bare TiN(100), C atom (bonded to 2 H, C and I) of intact adsorbed EtI, coverage 0.86 per nm² by RPBE ΔSCF on r²SCAN+rVV10 geometries (remark: not checked against measurements) -> core-level C 1s binding-energy shift (relative to C bonded to 2 H, C and I in gaseous EtI, after adding the adsorbate-free surface's work function) -3.80 eV
a-Si3N4 surface bearing 4.3 NH2 groups and 4.3 NH groups per nm², reaction N-H* + SiH2I2 → N-SiH2I* + HI, supercell area of 1.16 nm² by ωB97M-V//r²SCAN+rVV10 (remark: not checked against measurements; its edge-sharing tetrahedra may be unusually reactive; one patch of a glass that a learned potential made; the adsorbed by-product has given its proton to another atom; the slab has a lower form) -> ΔE_rxn (separated reactants → adsorbed products) -1.52 eV, desorption energy of the gaseous by-product 1.12 eV
5-layer stack of BN in Ab Ba Ac Ca Ac stacking, stacking listed bottom to top, anions in uppercase by DFT (LDA) (remark: not checked against measurements) -> lattice parameter fixed to that of the isolated monolayer 2.489 angstrom, electrostatic potential jump from the vacuum below to the vacuum above 150.5 mV, out-of-plane 2D polarization (positive upward) 1.333 pC/m
Langmuir–Hinshelwood step Zn(C2H5)2* + MoO2I2* → Zn(C2H5)2I* + MoO2I* on Mo(110) by optB88-vdW//rev-vdW-DF2 (remark: the same calculation in rev-vdW-DF2 missed its lab check; only an estimate, as no saddle converged; a reactant or product has no intact minimum) -> E_act vs. separately adsorbed reactants 1.05 eV
Ru in P6_3/mmc, freestanding 0.41-nm-thick (11-20)-oriented thin film, 3 ML thick by PBEsol on rescaled r²SCAN geometries (remark: functionals differ widely on its moments) -> maximum atomic magnetic moment 0.00 μB
gaseous Nb(O)H3 by PBE0-D3(BJ) -> central-atom-to-ligand Nb-O distance 1.662 angstrom, central-atom-to-ligand Nb-H distance 1.772 angstrom, IAO atomic charge at the Nb centre 1.25 e, atoms-in-molecules (AIM) charge of the central Nb atom 2.20 e
HCl(ads) on clean Pt(111), not dissociated, surface concentration 0.94E14 cm-2 by vdW-DF2 (remark: the same calculation in r2SCAN+rVV10 missed its lab check; at best metastable, as a reacted form is lower in r2SCAN+rVV10) -> Ead (negative values indicate attraction to the surface) -0.20 eV
gas-phase dissociation ZnCl(iPr-amd)⁻ → Zn(iPr-amd) + Cl⁻, iPr-amd: N,N'-diisopropylacetamidinato by ωB97M-V//ωB97X-D3(BJ) (remark: not checked against measurements) -> reaction energy for dissociation at 0 K 1.29 eV
wurtzite-type AlN with scandium on 25% of the cation sites, segregated to every second (0001) plane, stress-free conditions, Al36Sc12N48 computational cell, concerted polarization reversal of the whole cell via the layered hexagonal geometry by r²SCAN+rVV10 (remark: this method missed its lab check; real films switch at far lower fields) -> forward intrinsic coercive field (maximum-slope estimate from the switching path) 20.4 MV/cm, backward intrinsic coercive field (maximum-slope estimate from the switching path) 20.4 MV/cm
Si dangling bond (backed by three N) with P in place of the Si near the interface of Si3N4 on the polar faces of GaN, 1.0 Å into amorphous Si3N4 from interface 2 (N face, (000-1), of GaN) by HISS (remark: one site in one model; a metastable level in HSE06; a nearby site is lower; a lower state of another sort isn't counted; the same calculation in HSE06 missed its lab check) -> thermodynamic charge transition level ε(+2/+1) referenced to the GaN valence band maximum 1.65 eV
low-cristobalite SiO2(101) carrying 4.9 surface-bound NH2 species per nm², reaction N-H* + SiMe3(NMe2) → N-SiMe3* + HNMe2 (SiMe3(NMe2) = (dimethylamino)trimethylsilane), surface cell area 1.63 nm², p = 10 Pa by transition-state theory on rev-vdW-DF2//r²SCAN+rVV10 (remark: this method missed its lab check on sticking probabilities; the slab has a lower form; the surface is metastable, as it has a lower form) -> activation energy of the reaction from the adsorbed state, from the local Arrhenius slope at 250 °C 1.26 eV, log10 k_fwd (k_fwd in s⁻¹, adsorbed reactant) at 250 °C -1.7, log10 of the back-reaction rate constant in s⁻¹ at 250 °C -2.8, log10 γ (γ = reaction probability per collision) at 250 °C -14.0
fcc Ir(111) with a Cl coverage of 3.9 atoms/nm², randomly deposited and annealed, ensemble average over 2 supercells, each 102 Å² in surface area by LAK + Boltzmann transport (remark: the same calculation in r2SCAN missed its lab check) -> drift-momentum loss fraction 1 − p on electron scattering (specular = 0) 0.898, surface-scattering contribution to the resistivity–thickness product per surface, thick-film limit 5.32 μΩ cm nm